DFT results

Calculations on Pt<sub>4</sub>Mg<sub>3</sub>In<sub>5</sub> [P-43m, cubic] with WC (remark: doubtful: it includes the strain energy of another functional's geometry) yield a mixing energy relative to PtIn<sub>2</sub> and PtMg<sub>2</sub> in the Fm-3m structure of -33.94 meV/atom.